Computed values

## Ta2AuMg [P4/mmm, tetragonal]
HSE06 hybrid DFT results
E_form: 0.21 eV atom⁻¹